Simulation summary

## amorphous SiO$_2$ surface with 4.1 OH groups per nm², band of the O-H stretch of hydrogen-bonded OH bonded to Si (the highest in wavenumber of 3 such; one mode per cell) at the reacting site after the step O-H* + SiMe3(NEt2) → O-SiMe2(NEt2)* + CH4, 1.5 nm² cell
PBEsol results
remark: not checked against measurements; one small patch, and a learned potential made the glass; the product may have lower forms; rough, from few k-points
in-plane IR intensity per cell (x + y): 1200 km/mol